DFT results

[DFT (PBEsol)] manganese titanium nitride MnTiN (P4/mmm): formation energy from the elements = -1.22 eV/atom
[DFT (PBEsol)] Nb-Fe-Co-Al compound Nb3Fe2Co4Al3 (P-3m1): formation energy from the elements = -0.41 eV/atom
[r2SCAN+U] Mo2Fe2CoMgO8 (C2/m): formation energy from the elements = -1.93 eV/atom
[DFT (r2SCAN)] GeN (C2/m): formation energy from the elements = -0.08 eV/atom
[r2SCAN+rVV10] niobium selenide Nb5Se8 (C2/m): formation energy from the elements = -1.02 eV/atom
[DFT (r2SCAN)] Rh(BF4)F2 (P21/c): formation energy from the elements = -2.37 eV/atom
[r2SCAN+U] copper magnesium iron oxide CuMgFeO3 (Cm): formation energy from the elements = -1.85 eV/atom
[DFT (r2SCAN)] copper ruthenium tungsten oxide Cu2RuWO6 (Pc): formation energy from the elements = -1.32 eV/atom
[r2SCAN+rVV10] GeMo2O7 (P21/c): formation energy from the elements = -2.01 eV/atom
[r2SCAN+rVV10] VSbP (P2/m): formation energy from the elements = -0.44 eV/atom
[r2SCAN+U] melilite FeSr2Si2O7: formation energy from the elements = -3.05 eV/atom
[DFT (r2SCAN)] lithium calcium iridium oxide LiCa3IrO6 (R-3c): formation energy from the elements = -2.40 eV/atom